Crystal & Symmetry & Case & Functional & Result \\
\hline
Y2SiGeO7 & P43 & - & HSE06 hybrid DFT & volumetric mass density 4.680 g/cm³; mean NN distance 1.778 Å; lattice parameter a 6.725 Å; c 12.26 Å; mean separation ⟨d⟩ between germanium and its 4 closest neighbors 1.752 Å; mean separation ⟨d⟩ between silicon and its 4 closest neighbors 1.638 Å \\
Hf6FeGe2 & P31m & neutral antisite Fe on the Ge sublattice, pure-element reservoirs, 27-atom supercell & GGA-PBEsol & formation energy 2.16 eV \\
Pt2Sn3 & P63/mmc & Sc substitutional on Pt, 8.33% Sc doping & vdW-DF3-opt1 & density of states N(E) averaged over approximately E_F ± 0.4 eV 0.391 states/eV per atom \\
lanthanum monosilicate & P21/c & Hf substitutional on La (7-fold site), 1/8 substitution & SevenNet-l3i5+D3(BJ) (machine-learned potential) & ΔE_sub 1.55 eV \\
delta′-dititanium nitride & - & Ge substitutional on Ti, 1/20 substitution & r2SCAN meta-GGA & ΔE_sub 3.80 eV \\
calcium monoaluminate & P21/m & Ag substitutional on Ca, 1/4 substitution & HSE06 hybrid DFT & lattice parameter a 5.559 Å; b-axis length 3.761 Å; c 7.077 Å; volume change per atom 0.516 % \\
LiH2N & - & neutral H vacancy in a sheet, 48-atom cell & HSEsol & calculated energy gap between occupied and unoccupied states 2.453 eV; total spin moment m_s of the cell 1 μB \\
NaLiTe & P-62m & Bi substitutional on Te (next to 6 Li and 3 Na), 1/9 substitution & DD-RSH-CAM & calculated maximum gap around the Fermi energy 1.825 eV; total spin moment m_s of the cell 1 μB; maximum atom-resolved spin moment 0.321 μB \\
ditantalum boride & I4/mcm & - & DFT-LDA & density of states N(E) averaged over approximately E_F ± 0.4 eV 0.449 states/eV per atom \\
Ti2FeAl3 & P63/mmc & - & GGA-PBEsol & density of states N(E) averaged over approximately E_F ± 0.4 eV 1.031 states/eV per atom; maximum atom-resolved spin moment 0.000 μB \\
(1 1 0)-oriented NbMnIrAl surface & F-43m & film thickness 10.7 Å & GGA-PBEsol & density of states N(E) averaged over approximately E_F ± 0.2 eV 0.571 states/eV per atom; spin polarization near E_F -14.38 %; maximum atom-resolved spin moment 3.191 μB \\
(10-10)-oriented ScAgGa surface & P-62m & film thickness 6.4 Å & r2SCAN+D3(BJ) & density of states N(E) averaged over approximately E_F ± 0.2 eV 0.849 states/eV per atom \\
(0 0 1)-oriented distrontium silicate surface & Fddd & film thickness 9.7 Å & PBEsol+D3(BJ) & valence band maximum below the vacuum level 5.50 eV \\
Pb5STe4 & C2/m & - & GGA-PBEsol & formation enthalpy -0.40 eV per atom \\
ordered Hf0.5Ti0.5SeTe & P-3m1 & neutral Te monovacancy, 54-atom host supercell & DFT-LDA & density of states N(E) averaged over approximately E_F ± 0.4 eV 0.571 states/eV per atom \\
BiSbSSe2 & Pm & - & r2SCAN+D3(BJ)+SOC & ΔH_mix relative to Sb2SSe2 (R3m) and Bi2SSe2 (R3m) -0.718 meV per atom \\
(11-20)-oriented ordered Mg0.4Cd0.6S0.2Se0.8 surface & R3m & film thickness 8.4 Å & r2SCAN meta-GGA & valence band maximum below the vacuum level 6.19 eV \\
Rb2KOCl & Cmcm & neutral Rb monovacancy, 30-atom host supercell & SOGGA & total spin moment m_s of the cell 1 μB; maximum atom-resolved spin moment 0.209 μB \\
KNbO3 & Pm & Re substituting for Nb, 1 in 6 & GAM & calculated maximum gap around the Fermi energy 1.283 eV; calculated energy gap between occupied and unoccupied states 0.000 eV \\
RbAu3Si & R3 & Ge substitutional on Si, 1/7 substitution & HSE06 hybrid DFT & calculated maximum gap around the Fermi energy 0.298 eV; calculated energy gap between occupied and unoccupied states 0.298 eV \\
Pd9NiSn2 & P4/mmm & Cd substitutional on Pd (site 2 of 4), 11.1% Cd doping & r2SCAN-L & density of states N(E) averaged over approximately E_F ± 0.4 eV 0.725 states/eV per atom; spin polarization near E_F -31.64 %; total spin moment m_s of the cell 1.153 μB; maximum atom-resolved spin moment 0.805 μB \\
Bi2OS2 & P4/nmm & Sb substitutional on Bi (4-fold site), 25% Sb doping & HSE06+D3 & lattice parameter a 3.897 Å; c 13.88 Å; ⟨d⟩ from the doped site to its 4 NNs 2.259 Å; volume change per atom -2.193 % \\
Mg2LaZn4 & I4/mmm & - & GGA-PBEsol & lowest ω_opt(Γ) (< 0 if imaginary) 57.67 cm-1 \\
(1 1 0)-oriented Rh4Co surface & I4/m & film thickness 4.2 Å & PBEsol+SOC & density of states N(E) averaged over approximately E_F ± 0.2 eV 2.113 states/eV per atom; maximum atom-resolved spin moment 1.960 μB; largest single-atom μ_orb (magnitude) 0.077 μB \\